DFT results

[r2SCAN+rVV10 shifted to the HSE06 gap] α-P4S4 [C2/c]: refractive index at long wavelengths = 2.47, electronic permittivity = 6.12, refractive index at 589 nm = 2.62, birefringence at long wavelengths = 0.044, birefringence at 589 nm = 0.072, Abbe number = 12
[r2SCAN+U shifted to the HSE06 gap] Sr2YCu2NiO7 [Ima2]: refractive index at long wavelengths = 2.41, electronic permittivity = 5.83, refractive index at 589 nm = 2.89, birefringence at long wavelengths = 0.008, birefringence at 589 nm = 0.009, onset of direct absorption at 1 per μm = 2.35 eV
[r2SCAN+rVV10 shifted to the HSE06 gap] LaInGeS4 [P21]: refractive index at long wavelengths = 2.56, electronic permittivity = 6.55, refractive index at 589 nm = 2.78, birefringence at long wavelengths = 0.171, birefringence at 589 nm = 0.275, onset of direct absorption at 1 per μm = 2.65 eV
[r2SCAN+rVV10 shifted to the HSE06 gap] K3NaPa2Te6 [C2/m]: refractive index at long wavelengths = 2.26, electronic permittivity = 5.13, refractive index at 589 nm = 2.39, birefringence at long wavelengths = 0.120, birefringence at 589 nm = 0.160, onset of direct absorption at 1 per μm = 2.54 eV
[r2SCAN+U+rVV10 shifted to the HSE06 gap] RbKCo2Cl8 [P-1]: refractive index at long wavelengths = 1.80, electronic permittivity = 3.24, refractive index at 589 nm = 1.93, birefringence at long wavelengths = 0.014, birefringence at 589 nm = 0.049, onset of direct absorption at 1 per μm = 2.54 eV
[r2SCAN+rVV10 shifted to the HSE06 gap] C10H16BrN3 [Cc]: refractive index at long wavelengths = 1.68, electronic permittivity = 2.83, refractive index at 589 nm = 1.71, birefringence at long wavelengths = 0.124, birefringence at 589 nm = 0.137, Abbe number = 32
[r2SCAN+rVV10 shifted to the HSE06 gap] AgIn5S8 [C2]: refractive index at long wavelengths = 2.41, electronic permittivity = 5.83, refractive index at 589 nm = 2.58, birefringence at long wavelengths = 0.017, birefringence at 589 nm = 0.049, onset of direct absorption at 1 per μm = 1.77 eV
[r2SCAN shifted to the HSE06 gap] Sm2B4O9 [P-1]: refractive index at long wavelengths = 1.81, electronic permittivity = 3.26, refractive index at 589 nm = 1.82, birefringence at long wavelengths = 0.035, birefringence at 589 nm = 0.036, Abbe number = 71